{"formula": "wurtzite GaN", "sg": "P63mc", "case": "Sn on Ga's site next to interstitial H, charge +1, spin 1/2, about Cs symmetry, nucleus: Ga with 4 N at 1.93 to 1.95 Å, 3.27 Å from the atom with the most spin, mean of 2 alike", "xc": "HSE06", "remark": "this charge is never the stable one", "nuclear quadrupole coupling constant (NQCC) of gallium-69 [MHz]": 8.68, "asymmetry of the EFG tensor": 0.88, "N↑ − N↓ in the atom's Voronoi cell [electrons]": 0.007, "site-projected net spin of s character (PAW sphere) [electrons]": 0.002, "spin-up minus spin-down p occupation in the atom's PAW sphere [electrons]": 0.003, "N_d↑ − N_d↓ in the atom's PAW sphere [electrons]": 0.002}
{"formula": "beta-Ga₂O₃", "sg": "C2/m", "case": "W dopant on a Ga site (W_Ga), charge +1, spin 1, on the Ga site with 6 O at a mean 2.00 Å, about C1 symmetry, nucleus: Ga with 6 O at 1.91 to 2.14 Å, 3.16 Å from the atom with the most spin", "xc": "HSE06", "nuclear quadrupole coupling constant (NQCC) of gallium-69 [MHz]": 12.5, "asymmetry of the EFG tensor": 0.35, "N↑ − N↓ in the atom's Voronoi cell [electrons]": 0.009, "site-projected net spin of s character (PAW sphere) [electrons]": 0.007, "spin-up minus spin-down p occupation in the atom's PAW sphere [electrons]": 0.003}